La2Ni4Sb2CN (space group C2/m), -1.5% uniaxial strain along [010]; HSE; theoretical bandgap 0.00 eV
NiSbO4 (space group I41md); HSE; max. atomic spin moment m_s 1.195 μB
HgInAs (space group C2/m); WC; density of electronic states g(E) within roughly 0.2 eV on either side of the Fermi level 0.323 states/eV per atom
La2ScSn2 (space group Immm, no. 71); SevenNet-l3i5 (machine-learned potential) (remark: without LO-TO splitting); highest Γ-point phonon frequency 162 1/cm